Calculated properties

crystal, space group, case, experimental value, functional, result
Hf2SnO5, P2_1/c, -, -, HSE06 hybrid DFT, theoretical Eg (direct) 3.32 eV; theoretical Eg^SOC 3.07 eV
Ga20Nb4SiO40, C2/m, -, -, r2SCAN meta-GGA, formation energy per atom -2.24 eV per atom
TiGeTe4, Cmc2_1, -, -, r2SCAN+D4, mean surface energy of the equilibrium morphology 0.27 J/m^2
Cu3Sc2GaO6, P63/mcm, -, -, r2SCAN meta-GGA, ρ_calc 5.09 g/cm³; energy relative to the most stable decomposition products 35 meV per atom
BaSc2Se4, Pnma, (100) surface, -, r2SCAN meta-GGA, surface energy per unit area 0.54 J/m^2
V3O7, C2, -, V3O7 (C2/c): formation enthalpy -2327.9 kJ/mol (298 K), r2SCAN meta-GGA, formation energy per atom -2.47 eV per atom
Mg2ZnO3, I4/mmm, -, -, an optimally tuned hybrid with spin-orbit coupling, theoretical band gap 5.67 eV
Ag3PO4, P-43n, -, "density 6.37 g/cm³ (cubic, 298 K)", r2SCAN meta-GGA, ρ_calc 6.37 g/cm³; energy relative to the most stable decomposition products 12 meV per atom; E_coh 4.14 eV per atom
Cr8Se13, P3, -, -, r2SCAN meta-GGA, formation energy per atom -0.77 eV per atom
LiZnGaAs2, P-4m2, -, -, HSE06 hybrid DFT, theoretical Eg (direct) 1.07 eV; theoretical Eg^SOC 0.97 eV
AlVO4, R-3, -, -, r2SCAN+rVV10, cell volume per atom 11.7 Å^3/atom
YHf2VO8, I-42m, -, -, HSE06 hybrid DFT, theoretical band gap 4.02 eV
CaYSi2Te6, P21, (10-1) surface, -, r2SCAN+rVV10, surface energy per unit area 0.38 J/m^2
zinc-blende BSb, -, -, -, r2SCAN meta-GGA, ρ_calc 6.09 g/cm³; energy relative to the most stable decomposition products 305 meV per atom; E_coh 4.04 eV per atom
L21 LaAg2In, -, -, -, DFT (PBEsol), formation energy per atom -0.38 eV per atom
AgAu2ScGa2O6, C2/m, -, -, r2SCAN meta-GGA, shear modulus μ 51 GPa; elastic modulus (E) 139 GPa